First-principles data

At the HSE06+D3 level, rhombohedral Br1 I1 Pb1 (#166) shows a computed energy gap of 2.8 eV.